{"compound": "Ga at the As site near the interface of pseudomorphic In₀.₅Ga₀.₅As on an InP(001) substrate", "system": "1.0 Å into the In0.5Ga0.5As from interface 1, at a site bonded to 1 Ga + 3 In", "method": "r2SCAN", "remark": "one site in one model; one charge is only metastable; the same calculation in HSE06 missed its lab check", "(-1/-2) charge transition level above the VBM of In₀.₅Ga₀.₅As [eV]": 0.67}
{"compound": "InP(111)A-2×2, otherwise clean", "system": "reaction AsH2C(CH3)3(g) + CH3* → AsHC(CH3)3* + CH4(g) (exchange with a surface group; the molecule's H atom bonds to the surface group's C atom, and the rest of the molecule stays on the surface) at a surface In atom, a neighbouring P bears H, 1.80 nm² cell", "method": "transition-state theory on rev-vdW-DF2//r²SCAN+rVV10", "remark": "not checked against measurements", "log10 k (s⁻¹) for barrier crossing from the adsorbed state, 400 °C": 5.9, "log10 k (s⁻¹) for barrier crossing from the adsorbed state, 550 °C": 7.1, "log10 k (s⁻¹) for barrier crossing from the adsorbed state, 700 °C": 7.9}
{"compound": "Si vacancy with added H near the interface of pseudomorphic Si0.75Ge0.25 on Si(001)", "system": "3.4 Å into the Si0.75Ge0.25 from interface 1", "method": "HSE06", "remark": "one site in one model", "M_tot (spin) for charge state -2 [μB]": 1, "length of the shortest bond formed by the H atom, with Si, charge state -2 [angstrom]": 1.487, "partial charge of the hydrogen atom from intrinsic atomic orbitals, charge state -2 [e]": -0.06, "highest Hirshfeld atomic spin density, on Si, q = -2 [μB]": 0.21}
{"compound": "Br/Ge(100)-(2×1) with Br-Ge-Ge-Br dimers", "system": "etch step (*Ge)2(*GeBr)GeBr + Br2(g) → (*Ge)2GeBr2 + *GeBr2 (Br2 breaking the Ge-Ge dimer bond), 1.28 nm² cell", "method": "HSE06-D3(BJ)//r²SCAN+rVV10 with a ωB97M-V cluster correction", "remark": "r2SCAN+rVV10 missed its lab check on barriers; a lower path may exist", "activation energy from the adsorbed state [eV]": 0.90, "E(TS) − E(separated reactants) [eV]": 0.68, "E_a,rev [eV]": 1.13}
{"compound": "amorphous gallium zinc oxide with an atomic Ga:Zn ratio of 5:1", "system": "12 O atoms (those within 4 Å of the defect) at an O vacancy (charge 0; the missing O was bonded to 3 Ga; nearest metals Ga at 1.2 Å, Ga at 1.7 Å, Ga at 2.6 Å, Ga at 3.1 Å and Ga at 3.1 Å)", "method": "r2SCAN", "remark": "not checked against measurements; a learned potential made the glass; includes a lasting rearrangement of the glass", "average initial-state O 1s BE shift vs. the same atoms in the defect-free cell [eV]": -0.15}
{"compound": "amorphous gallium zinc oxide with an atomic Ga:Zn ratio of 1:1", "system": "H atom (neighbours Ga at 1.69 Å (which has 3 O), Zn at 1.83 Å (4 O); nearest O at 2.60 and 2.81 Å) at an O vacancy holding one H (charge 0; as H on metal; the missing O was bonded to 1 Ga and 2 Zn; nearest metals Ga at 1.7 Å, Zn at 2.0 Å, Zn at 2.1 Å, Ga at 2.9 Å and Zn at 3.3 Å)", "method": "HSE06 on r²SCAN geometries", "remark": "a learned potential made the glass; it may ionize in a larger cell; this form is never the stable one in HSE06", "atomic s spin population ρ_s in the PAW sphere [electrons]": 0.026}
{"compound": "amorphous indium zinc oxide with an atomic In:Zn ratio of 2:1", "system": "O vacancy with one H 3.1 Å away (charge 0; as H on metal; the missing O was bonded to 3 In and 1 Zn; the metals nearest to the vacant site are In at 1.8 Å, In at 2.2 Å, In at 2.2 Å, In at 3.4 Å and In at 3.5 Å)", "method": "HSE06", "remark": "not checked against measurements; a learned potential made the glass; the structure isn't a minimum in HSE06", "energy relative to the average of the two neighboring charge states (positive if this form is never stable) [eV]": 1.90}
{"compound": "hexagonal La2O3", "space_group": "P-3m1", "system": "F on O's site next to Zr on La's site, in its lowest form at each charge", "method": "HSE06", "remark": "it may have changed its form; not checked against measurements", "strain-induced shift in formation energy under -2% in-plane biaxial strain on (001), charge state q = 0 [meV]": 12}
{"compound": "*CH₂CHCH₂ → *CH₂CHCH + *H on the N/Ti-terminated TiN(100) facet", "method": "RPBE//rev-vdW-DF2", "remark": "not checked against measurements", "energy of reaction with all species adsorbed separately [eV]": 1.57}
{"compound": "baddeleyite (zirconium(IV) oxide)", "system": "Os_Zr, charge +1, spin 3/2, about C1 symmetry, nucleus: O with 1 Os at 1.94 Å and 2 Zr at 2.12 to 2.13 Å, 1.94 Å from the atom with the most spin", "method": "HSE06", "smallest-magnitude principal value of the ¹⁷O hyperfine tensor [MHz]": -2.88, "¹⁷O HFC principal value A_ii (second largest in magnitude) [MHz]": 3.67, "principal component of A(¹⁷O) with the largest absolute value [MHz]": -11.1, "core correction A_1c to the ¹⁷O Fermi-contact hyperfine coupling [MHz]": 3.88}
{"compound": "(011) head-to-tail 90° domain wall in ferroelectric orthorhombic Hf₀.₅Zr₀.₅O₂ (Pca21)", "system": "a twin that exchanges b and c, by the operation (a,c,-b), cations ordered in planes that alternate along a", "method": "HSE06 on r²SCAN+rVV10 geometries", "remark": "not checked against measurements", "domain wall formation energy (DWE) [mJ/m²]": 576.2, "domain-wall migration barrier for a one-step shift of the whole wall, with O staying in its cation tetrahedron [mJ/m²]": 90.9}
{"compound": "zinc-blende gallium monophosphide", "space_group": "F4̄3m, cubic", "system": "Ptᵢ", "method": "G0W0 from r²SCAN + r²SCAN relaxation energies", "remark": "a lower state may be missing; spin-orbit coupling matters here, and is left out; less sure for a partly filled d or f shell; not converged with the cell's size; not checked against measurements", "donor level (+/0) above E_v [eV]": 0.41}
{"compound": "short-circuited W(110)/Pca2_1-Hf₀.₅Zr₀.₅O₂(001)/W(110) heterostructure", "system": "8 cation planes thick, ordered alloy, bcc W strained to fit the film, abrupt single-domain model, polarization counted from cubic fluorite, with Pt in place of the metal of the electrode's first plane at its top interface, polarized toward the top interface", "method": "RPBE on r²SCAN+rVV10 geometries", "remark": "the same calculation in HSE06 missed its lab check; an electrode reconstructed", "Schottky barrier for electrons Φ_Bn (P away from the contact) [eV]": 1.55, "electron Schottky barrier height with polarization pointing toward the interface [eV]": 2.87, "hole barrier height for polarization directed away from the interface [eV]": 2.66, "E_F − E_V at the interface that the polarisation points towards [eV]": 1.34}
{"compound": "wurtzite Zn₀.₆₇Mg₀.₃₃O doped with Zr (4.17% of cation sites), charge-compensated by cation vacancies (4.17% of cation sites)", "system": "stress-free, one quasi-random Zn28Mg16Zr2O48 cell, uniform polarization reversal through the layered hexagonal structure", "method": "PBEsol", "remark": "the same calculation in r2SCAN+rVV10 missed its lab check; real films switch at far lower fields", "intrinsic E_c from the steepest slope of the path (forward) [MV/cm]": 6.1, "E_c (intrinsic, max. path slope, backward) [MV/cm]": 6.7}
{"compound": "Si on C's site near the interface of SiO2 on the polar faces of 4H-SiC (model 3)", "system": "3.8 Å into the 4H-SiC from interface 1, the Si face, (0001), of 4H-SiC against SiO2, at a site bonded to 4 Si", "method": "TASK", "remark": "one site in one model; the same calculation in HSE06 missed its lab check", "E(+1/0) − E_V in terms of the 4H-SiC valence band edge [eV]": 0.03}
{"compound": "Ru(10-10) with 1.1 Br per nm² on its terrace", "system": "etch step *Ru + *Br → RuBr(g) (the Ru is an adatom, and takes Br from the terrace), 0.92 nm² cell", "method": "r²SCAN+rVV10", "remark": "not checked against measurements; another form of the site takes a further ligand with no barrier; its electronic state is in doubt; r2SCAN+rVV10's magnetism here may be an artefact", "activation barrier [eV]": 0.41, "reverse activation energy from the adsorbed products [eV]": 0.54}
{"compound": "amorphous indium gallium oxide with an atomic In:Ga ratio of 1:2", "system": "Ga atom (bonded to 5 O; 3.49 Å from the defect) at an O vacancy holding one H (charge +1; as H on metal; the missing O was bonded to 3 Ga; nearest metals Ga at 1.6 Å, Ga at 2.8 Å, Ga at 2.9 Å, In at 3.1 Å and Ga at 3.5 Å)", "method": "HSE06 on r²SCAN geometries", "remark": "such values missed their lab check; a learned potential made the glass", "⁷¹Ga QCC (C_Q) [MHz]": 17.9}
{"compound": "2-atom Ru cluster on α-cristobalite SiO₂(101) at 4.9 Cl nm⁻²", "system": "lowest form found, unreacted with the surface", "method": "r²SCAN+rVV10", "remark": "this method missed its lab check; may include a change of the surface itself; rests on an intact structure that is metastable against reacting with the surface; the flat form may be barely stable, or a saddle; its magnetic state differs between methods", "energy per atom to break the cluster up completely into isolated adatoms on the surface [eV]": 0.88, "E_(N−1) + E_1 − E_N (adsorbed clusters and isolated adatom) [eV]": 1.76}
{"compound": "wurtzite aluminium nitride", "space_group": "P6₃mc, hexagonal", "system": "Sb_N, charge +1, spin 1/2, about C3v symmetry, nucleus: Al with 4 N at 1.85 to 1.95 Å and 1 Al at 2.61 Å, 4.73 Å from the atom with the most spin, mean of 3 alike", "method": "DD-PBE0 on HSE06 geometries", "remark": "the sign means little, as η is near 1", "²⁷Al quadrupolar coupling constant [MHz]": -7.28}
{"compound": "4H-SiC", "space_group": "P63mc", "system": "interstitial Ru, 4H polytype, charge +1, spin 1/2, about Cs symmetry, nucleus: Si with 4 C at 1.78 to 2.01 Å and 1 Ru at 2.17 Å, 2.17 Å from the atom with the most spin, mean of 2 alike", "method": "r²SCAN on HSE06 geometries", "remark": "the isotropic part lacks core polarization", "isotropic part of the ²⁹Si hyperfine tensor [MHz]": -9.83, "²⁹Si anisotropic hyperfine parameter b (with A∥ = a + 2b) [MHz]": -6.81}
{"compound": "ordered Ga₀.₁₂₅Al₀.₈₇₅N", "space_group": "Cm, monoclinic", "system": "K_Al, an ordered alloy, on the 2a site with 4 N neighbours at a mean 1.90 Å", "method": "DD-RSH-CAM", "remark": "a lower state may be missing", "zero-phonon line (ZPL) for electron capture at q = -1 [eV]": 3.12, "relaxation energy for electron capture in charge state -1 [eV]": 0.87, "⟨ħω⟩ (e⁻ capture, initial q = -1) [meV]": 71, "lower limit on the Huang–Rhys factor for electron capture by a center of charge -1": 12.3, "classical activation energy for non-radiative electron capture by a centre of charge -1 [eV]": 1.46, "PL band maximum ħω_max for radiative capture of a CBM electron in charge state -1 [eV]": 2.25}
{"compound": "W self-diffusion along the coherent interface of W(001) with TiN(001)", "system": "matched at 1:1 surface cells, rotated by 0°, TiN strained by 5.9% and 5.9%", "method": "r2SCAN", "remark": "this method missed its lab check; an idealized interface", "vacancy migration barrier along [010] (W vacancy) [eV]": 2.58, "vacancy migration barrier along [1̄00] (W vacancy) [eV]": 2.58, "activation energy for W self-interstitial migration along [010] [eV]": 1.36, "activation energy for W self-interstitial migration along [1̄00] [eV]": 1.36}
{"compound": "amorphous In-Zn oxide (In:Zn = 1:2)", "system": "O atom (neighbours Zn at 1.87 Å (which has 3 O), Zn at 1.99 Å (4 O), Zn at 2.00 Å (4 O), Zn at 2.03 Å (4 O); 2.8 Å from the defect) at an O vacancy (charge +2; the missing O was bonded to 1 In and 3 Zn; nearest metals Zn at 1.6 Å, Zn at 2.2 Å, Zn at 2.2 Å, In at 3.2 Å and In at 3.3 Å)", "method": "r²SCAN with half a core hole", "remark": "such values missed their lab check; a learned potential made the glass; includes a lasting rearrangement of the glass", "O K-edge XAS onset shift vs. the same atom in the defect-free structure [eV]": -0.21, "centre-of-gravity shift of the O K-edge absorption spectrum with respect to the same atom in the defect-free cell [eV]": -0.11}
{"compound": "adsorbate-free GaN(101̄0)", "system": "etch step *NH2 + *NH → *N + NH3(g) (NH3 forming from NH2 and a neighbouring NH; once the site has reacted with 3 HBr), 0.99 nm² cell", "method": "r²SCAN+rVV10", "Δμ_⊥ per cell (initial surface → TS, outward positive) [e Å]": -0.11, "slab HOMO energy vs. vacuum after reaction, with any gas-phase product removed [eV]": -6.87, "position of the slab's lowest empty electronic level after the step and loss of any gaseous product (vacuum level set to zero) [eV]": -5.13, "Δμ_⊥ per cell (outward positive, post-step minus pre-step surface, any gas product gone) [e Å]": -0.11}